Compound	Symmetry	System	Theory	Result
MgAl2H8 (magnesium alanate)	-	2D sheet	PBEsol	lattice constant a 5.223 Å; height between the outermost atoms 6.791 Å
tetragonal MnFe2Al	I4/mmm	-	PBEsol	lattice constant a 3.959 Å; lattice constant c 5.589 Å; density 7.340 g/cm³; mean distance to the nearest neighbour 2.423 Å